Calculated properties

[ωB97M-V//ωB97X-D3(BJ)] the gas-phase dissociative ionization e⁻ + InMe(NEt2) → In(NEt2) + CH3⁺ + 2 e⁻ (remark: not checked against measurements): thermochemical reaction threshold ΔE(0 K) = 10.52 eV
[HSE06 + Boltzmann transport with a constant mean free path] tetragonal Cr₂B (space group No. 140), r2SCAN-relaxed structure (remark: not checked against measurements; the lattice has imaginary phonons at 295 K in one or more functionals): transverse Lorentz-force magnetoresistance Δρ/ρ (mean over three axes, B × MFP = 100 T nm) = 2.0 %, transverse Lorentz-force magnetoresistance Δρ/ρ (mean over three axes, B × MFP = 1000 T nm) = 40 %, orbital Δρ_∥/ρ_0 averaged over three axes at Bℓ = 100 T·nm = 1.0 %, orbital Δρ_∥/ρ_0 averaged over three axes at Bℓ = 1000 T·nm = 16 %
[transition-state theory on rev-vdW-DF2//r²SCAN+rVV10 (no better than guessing on published processes)] bare TiN(100) versus amorphous SiO₂ with 4.1 OH per nm², initial uptake of tricarbonyl(trimethylenemethane)ruthenium after the inhibitor (dimethylamino)trimethylsilane (100 Pa; a full layer wherever it stays), precursor pressure at the surface 10 Pa (remark: this method missed its lab check on sticking probabilities; first steps on ideal surfaces, not a film's selectivity; one patch of a glass that a learned potential made; the limits are for a further step that takes 1 s or no time; the reference surface relaxed to a lower form; the slab has a lower form; this approach missed its lab check on selectivity; uptake on SiO2 is rough): lower end of the estimated range of log10 of the TiN(100) versus SiO₂ uptake-rate ratio at 150 °C = 30.5, lower end of the estimated range of log10 of the TiN(100) versus SiO₂ uptake-rate ratio at 250 °C = 22.4, upper bound of the log10 uptake-rate ratio of TiN(100) to SiO₂ at 150 °C = 40.5, upper bound of the log10 uptake-rate ratio of TiN(100) to SiO₂ at 250 °C = 33.8
[r²SCAN+rVV10 on rescaled rev-vdW-DF2 geometries] Al₃Ti(110) slab with one Mo atom substituted at the Ti site 4.0 Å below its Al-terminated surface (remark: the same calculation in rev-vdW-DF2 missed its lab check on pure metals): E_sub (Mo replacing Ti, solid Mo and Ti as references) = 0.11 eV
[scalar-relativistic LDA] Cd–Te pair (neutral atoms, isolated), zero of energy at infinitely separated atoms, lowest electronic state obtained (remark: not checked against measurements): interaction energy at a separation of 2.4 Å = -1.372 eV, interaction energy at a separation of 2.6 Å = -1.369 eV
[PBEsol ΔSCF on r²SCAN+rVV10 geometries] amorphous SiO₂ bearing 4.1 OH groups per square nanometer, O atom (in Cl4HOSi2; bonded to H and Si; donating an H bond to O) of the adsorbed product of the step O-Si(SiCl3)Cl2* + H2O → O-Si(SiCl3)Cl(OH)* + HCl (earlier: Si2Cl6 binds at O-H and loses Cl as HCl; SiCl3 = trichlorosilyl), adsorbed at an areal density of 0.69/nm² (remark: not checked against measurements; one small patch, and a learned potential made the glass; the surface is metastable, as it has a lower form; the product may have lower forms): O 1s chemical shift referenced to the oxygen atom bonded to 2 H in the free H₂O molecule = -1.85 eV
[HSE06 hybrid DFT] Al2O3 on 4H-SiC(0001), O atom (bonded to 1 Si at 1.67 Å and 2 Al at 1.93 to 2.08 Å; 0.8 Å into the amorphous Al2O3 from the interface at the Si face (0001) of 4H-SiC) in a stack (remark: one small model of the interface): oxygen partial atomic charge (IAO scheme, ground state) = -0.85 e
[optB88-vdW//rev-vdW-DF2] orthorhombic PtSi (space group No. 62), (101)-oriented surface, outer planes as cut: Pt/Pt/Pt2/Si at depths of 0.0/0.1/1.6/1.8 Å, axes: 5.7 × 3.6 × 6.0 Å (remark: not checked against measurements): E_surf (at mid-range chemical potentials) = 2.55 J m-2